Simulation summary

HSE06 on r²SCAN geometries gives c-Si (Fd-3m) at a substitutional Sn doping level of 7.7×10²⁰ cm⁻³ (atomic fraction 1.56%) (regularly spaced neutral dopants, constrained to the pristine r2SCAN cell, no SO coupling) (remark: not checked against measurements) an electron–dopant scattering potential (rms matrix element × cell volume) for states 0.58 Å⁻¹ apart and 0.04 eV from the band edge of 7 eV Å³.

LAK on r²SCAN geometries predicts that GaN (P63mc) with Si on 6.25% of the Ga sites (2.7×10²¹ cm⁻³) (periodic array of neutral dopants, at the undoped r2SCAN lattice, no spin-orbit coupling) (remark: not checked against measurements) has an electron–dopant scattering potential (rms matrix element × cell volume) for states 0.61 Å⁻¹ apart and 1.21 eV from the band edge of 37 eV Å³.

LAK on r²SCAN geometries predicts that Si (Fd-3m) with As on 0.463% of the Si sites (2.3×10²⁰ cm⁻³) (periodic array of neutral dopants, at the undoped r2SCAN lattice, no spin-orbit coupling) (remark: not checked against measurements) has an electron–dopant scattering potential (rms matrix element × cell volume) for states 0.39 Å⁻¹ apart and 0.00 eV from the band edge of 48 eV Å³.

HSE06 on r²SCAN geometries gives c-Ge (Fd-3m) at a substitutional Sn doping level of 3.4×10²⁰ cm⁻³ (atomic fraction 0.781%) (periodically repeated neutral dopants, lattice constants fixed at the undoped r2SCAN values, no SOC, L-point conduction band edge) (remark: not checked against measurements) an electron–dopant scattering potential (rms matrix element × cell volume) for states 0.96 Å⁻¹ apart and 0.02 eV from the band edge of 54 eV Å³.

LAK on r²SCAN geometries gives hexagonal ZnO (P63mc) with Lu substituting for 2.78% of the Zn atoms (1.2×10²¹ cm⁻³) (regularly spaced neutral dopants, constrained to the pristine r2SCAN cell, no SO coupling) (remark: not checked against measurements) an electron–dopant scattering potential (rms matrix element × cell volume) for states 0.60 Å⁻¹ apart and 1.05 eV from the band edge of 22 eV Å³.

TASK on r²SCAN geometries gives R3m InGaZnO4 with 11.1% of the In atoms replaced by W (1.4×10²¹ cm⁻³) (crystalline, separate Ga and Zn layers, periodic dopants (q = 0, site sym. m), undoped r2SCAN cell, w/o SOC) (remark: not checked against measurements; dopant states pin the Fermi level, so the carrier count is an estimate) an electron–dopant scattering potential (rms matrix element × cell volume) for states 0.73 Å⁻¹ apart and 1.51 eV from the band edge of 52 eV Å³.

HSE06 on r²SCAN geometries gives As-site-doped InAs (F-43m) with 6.6×10²⁰ Te atoms per cm³ (3.7% of that sublattice) (neutral dopant repeated periodically, cell clamped at the dopant-free r2SCAN+rVV10 lattice, SO coupling ignored) (remark: not checked against measurements) an electron–dopant scattering potential (rms matrix element × cell volume) for states 0.60 Å⁻¹ apart and 1.21 eV from the band edge of 25 eV Å³.

LAK on r²SCAN geometries predicts that SnO2 (tetragonal, P42/mnm) with 2.08% Zr occupancy of the Sn site (5.7×10²⁰ cm⁻³) (regularly spaced neutral dopants, constrained to the pristine r2SCAN cell, no SO coupling) (remark: not checked against measurements) has an electron–dopant scattering potential (rms matrix element × cell volume) for states 0.57 Å⁻¹ apart and 1.07 eV from the band edge of 62 eV Å³.

r²SCAN predicts that heavily yttrium-doped β-Ga2O3 (C2/m) with dopants occupying 4.17% of the gallium sites (1.6×10²¹ atoms/cm³) (r2SCAN cell dimensions of the dopant-free crystal, periodic neutral dopants on 6-coordinate sites with O ligands, local point group m, spin-orbit effects excluded) (remark: not checked against measurements) has an electron–dopant scattering potential (rms matrix element × cell volume) for states 0.67 Å⁻¹ apart and 1.21 eV from the band edge of 43 eV Å³.

r²SCAN gives P-4m2 Si3Ge with 12.5% P substitution on the Ge sublattice (1.5×10²¹ cm⁻³) (ordered alloy, periodically repeated neutral dopants, lattice constants fixed at the undoped r2SCAN values, no SOC) (remark: not checked against measurements) an electron–dopant scattering potential (rms matrix element × cell volume) for states 1.14 Å⁻¹ apart and 0.20 eV from the band edge of 25 eV Å³.

LAK on r²SCAN geometries gives c-Si (Fd-3m) at a substitutional As doping level of 3.9×10²⁰ cm⁻³ (atomic fraction 0.781%) (regularly spaced neutral dopants, constrained to the pristine r2SCAN cell, no SO coupling) (remark: not checked against measurements) an electron–dopant scattering potential (rms matrix element × cell volume) for states 0.58 Å⁻¹ apart and 0.04 eV from the band edge of 32 eV Å³.

HSE06 on r²SCAN geometries gives In-site-doped InAs (F-43m) with 5.6×10²⁰ B atoms per cm³ (3.12% of that sublattice) (neutral dopant repeated periodically, cell clamped at the dopant-free r2SCAN+rVV10 lattice, SO coupling ignored) (remark: not checked against measurements) an electron–dopant scattering potential (rms matrix element × cell volume) for states 0.90 Å⁻¹ apart and 1.27 eV from the band edge of 230 eV Å³.

TASK on r²SCAN geometries gives R3m InGaZnO4 with 11.1% of the In atoms replaced by Nb (1.4×10²¹ cm⁻³) (crystalline, separate Ga and Zn layers, periodic dopants (q = 0, site sym. m), undoped r2SCAN cell, w/o SOC) (remark: not checked against measurements; another form is close in energy, and other methods may prefer it; dopant states pin the Fermi level, so the carrier count is an estimate) an electron–dopant scattering potential (rms matrix element × cell volume) for states 0.73 Å⁻¹ apart and 1.51 eV from the band edge of 63 eV Å³.

r²SCAN predicts that InGaZnO4 (R3m) with Tl on 11.1% of the In sites (1.4×10²¹ cm⁻³) (crystal with Ga and Zn in separate layers, periodic array of neutral dopants, at the undoped r2SCAN lattice, no spin-orbit coupling) (remark: not checked against measurements) has an electron–dopant scattering potential (rms matrix element × cell volume) for states 0.73 Å⁻¹ apart and 1.51 eV from the band edge of 120 eV Å³.

LAK on r²SCAN geometries gives R3m InGaZnO4 with 11.1% of the In atoms replaced by Si (1.4×10²¹ cm⁻³) (non-SOC calculation, crystal with distinct Ga and Zn layers, ordered array of charge-neutral dopants, undoped lattice constants from r2SCAN) (remark: not checked against measurements) an electron–dopant scattering potential (rms matrix element × cell volume) for states 0.73 Å⁻¹ apart and 1.51 eV from the band edge of 45 eV Å³.

TASK on r²SCAN geometries predicts that SnO2 (P42/mnm) doped on the Sn site at an atomic ratio Si/(Si+Sn) of 4.17% (1.1×10²¹ cm⁻³) (regularly spaced neutral dopants, constrained to the pristine r2SCAN cell, no SO coupling) (remark: not checked against measurements) has an electron–dopant scattering potential (rms matrix element × cell volume) for states 0.65 Å⁻¹ apart and 1.50 eV from the band edge of 58 eV Å³.

r²SCAN predicts that 4H-SiC (P63mc) with Ge on 0.781% of the C sites (3.8×10²⁰ cm⁻³) (periodic array of neutral dopants, site beside 4 Si (quasi-cubic), at the undoped r2SCAN lattice, site symmetry 3m, no spin-orbit coupling) (remark: not checked against measurements; another form is close in energy, and other methods may prefer it) has an electron–dopant scattering potential (rms matrix element × cell volume) for states 1.18 Å⁻¹ apart and 0.00 eV from the band edge of 11 eV Å³.

LAK on r²SCAN geometries predicts that In-site-doped In2O3 (Ia-3) with [Si]/([Si] + [In]) = 3.12% (9.5×10²⁰ cm⁻³) (dopants: neutral and periodic, site neighbors: 6 O, lattice: undoped r2SCAN, site symmetry: -3, SOC: off) (remark: not checked against measurements; another form is close in energy, and other methods may prefer it) has an electron–dopant scattering potential (rms matrix element × cell volume) for states 0.62 Å⁻¹ apart and 1.21 eV from the band edge of 16 eV Å³.

HSE06 on r²SCAN geometries gives 4H-SiC (P63mc) with P on 6.25% of the Si sites (3.0×10²¹ cm⁻³) (periodic array of neutral dopants, site beside 4 C (quasi-cubic), at the undoped r2SCAN lattice, site symmetry 3m, no spin-orbit coupling) (remark: not checked against measurements; another form is close in energy, and other methods may prefer it) an electron–dopant scattering potential (rms matrix element × cell volume) for states 1.18 Å⁻¹ apart and 0.00 eV from the band edge of 20 eV Å³.

r²SCAN predicts that heavily sulfur-doped InAs (F-43m, 1.1×10²¹ dopant atoms/cm³ on 6.25% of the arsenic sites) (neutral dopant repeated periodically, cell clamped at the dopant-free r2SCAN+rVV10 lattice, SO coupling ignored) (remark: not checked against measurements) has an electron–dopant scattering potential (rms matrix element × cell volume) for states 1.03 Å⁻¹ apart and 1.19 eV from the band edge of 50 eV Å³.

HSE06 on r²SCAN geometries predicts that c-Si (Fd-3m) at a substitutional As doping level of 7.7×10²⁰ cm⁻³ (atomic fraction 1.56%) (regularly spaced neutral dopants, constrained to the pristine r2SCAN cell, no SO coupling) (remark: not checked against measurements) has an electron–dopant scattering potential (rms matrix element × cell volume) for states 0.58 Å⁻¹ apart and 0.04 eV from the band edge of 27 eV Å³.

HSE06 on r²SCAN geometries gives selenium-doped P6₃mc GaN with 2.08% substitution on the nitrogen sublattice (9.2×10²⁰ dopant atoms/cm³) (regularly spaced neutral dopants, constrained to the pristine r2SCAN cell, no SO coupling) (remark: not checked against measurements) an electron–dopant scattering potential (rms matrix element × cell volume) for states 0.61 Å⁻¹ apart and 1.21 eV from the band edge of 64 eV Å³.

LAK on r²SCAN geometries gives 4H-SiC (space group P6₃mc) in which P replaces 2.08% of the C atoms (1.0×10²¹ cm⁻³) (charge-neutral periodic doping, hexagonal site bonded to 4 silicon atoms, cell fixed to the undoped r2SCAN lattice, dopant site symmetry 3m, no spin-orbit interaction) (remark: not checked against measurements; another form is close in energy, and other methods may prefer it) an electron–dopant scattering potential (rms matrix element × cell volume) for states 1.18 Å⁻¹ apart and 0.00 eV from the band edge of 57 eV Å³.

HSE06 on r²SCAN geometries gives heavily tin-doped GaAs (F-43m, 1.4×10²¹ dopant atoms/cm³ on 6.25% of the gallium sites) (regularly spaced neutral dopants, constrained to the pristine r2SCAN cell, no SO coupling) (remark: not checked against measurements) an electron–dopant scattering potential (rms matrix element × cell volume) for states 1.11 Å⁻¹ apart and 0.41 eV from the band edge of 54 eV Å³.

r²SCAN gives In-site-doped In2O3 (Ia-3) with [La]/([La] + [In]) = 3.12% (9.5×10²⁰ cm⁻³) (dopants: neutral and periodic, site neighbors: 6 O, lattice: undoped r2SCAN, site symmetry: 2, SOC: off) (remark: not checked against measurements; another form is close in energy, and other methods may prefer it) an electron–dopant scattering potential (rms matrix element × cell volume) for states 0.62 Å⁻¹ apart and 1.21 eV from the band edge of 52 eV Å³.

HSE06 on r²SCAN geometries gives GaAs (F-43m) with Bi on 6.25% of the As sites (1.4×10²¹ cm⁻³) (periodic array of neutral dopants, at the undoped r2SCAN lattice, no spin-orbit coupling) (remark: not checked against measurements) an electron–dopant scattering potential (rms matrix element × cell volume) for states 1.11 Å⁻¹ apart and 0.41 eV from the band edge of 26 eV Å³.

r²SCAN predicts that hexagonal ZnO (P63mc) with Hf substituting for 2.78% of the Zn atoms (1.2×10²¹ cm⁻³) (regularly spaced neutral dopants, constrained to the pristine r2SCAN cell, no SO coupling) (remark: not checked against measurements) has an electron–dopant scattering potential (rms matrix element × cell volume) for states 0.60 Å⁻¹ apart and 1.05 eV from the band edge of 20 eV Å³.

HSE06 on r²SCAN geometries gives heavily scandium-doped β-Ga2O3 (C2/m) with dopants occupying 8.33% of the gallium sites (3.2×10²¹ atoms/cm³) (periodic neutral impurity centers, 6 O in the first coordination shell, pristine r2SCAN lattice vectors, non-SOC calculation) (remark: not checked against measurements) an electron–dopant scattering potential (rms matrix element × cell volume) for states 0.87 Å⁻¹ apart and 1.74 eV from the band edge of 24 eV Å³.

r²SCAN predicts that ZnO (P63mc) with Cd on 2.78% of the Zn sites (1.2×10²¹ cm⁻³) (periodic array of neutral dopants, at the undoped r2SCAN lattice, no spin-orbit coupling) (remark: not checked against measurements) has an electron–dopant scattering potential (rms matrix element × cell volume) for states 0.60 Å⁻¹ apart and 1.05 eV from the band edge of 40 eV Å³.

LAK on r²SCAN geometries predicts that monoclinic Ga2O3 (β phase, C2/m) with a substitutional Zr density of 6.3×10²⁰/cm³ (1.67% of the Ga lattice sites) (periodic neutral impurity centers, 6 O in the first coordination shell, pristine r2SCAN lattice vectors, non-SOC calculation) (remark: not checked against measurements) has an electron–dopant scattering potential (rms matrix element × cell volume) for states 0.56 Å⁻¹ apart and 0.92 eV from the band edge of 14 eV Å³.

TASK on r²SCAN geometries predicts that hexagonal GaN (P63mc) with Se substituting for 2.78% of the N atoms (1.2×10²¹ cm⁻³) (regularly spaced neutral dopants, constrained to the pristine r2SCAN cell, no SO coupling) (remark: not checked against measurements) has an electron–dopant scattering potential (rms matrix element × cell volume) for states 0.61 Å⁻¹ apart and 1.21 eV from the band edge of 68 eV Å³.

TASK on r²SCAN geometries gives InAs (F-43m) with Sn on 3.7% of the In sites (6.6×10²⁰ cm⁻³) (periodic array of neutral dopants, at the undoped r2SCAN+rVV10 lattice, no spin-orbit coupling) (remark: not checked against measurements) an electron–dopant scattering potential (rms matrix element × cell volume) for states 0.60 Å⁻¹ apart and 1.21 eV from the band edge of 220 eV Å³.